| Crystal | Space group | Method | Shear modulus [GPa] | Young's modulus [GPa] |
|---|---|---|---|---|
| trigonal BiPtTe | No. 164 | r²SCAN | 17 | 44 |